Ag2Cu3Al2 (space group C2/m), (001) surface, 13.8 Å film
functional: vdW-DF2
DOS near E$_F$ (about ±0.2 eV): 0.273 states/eV per atom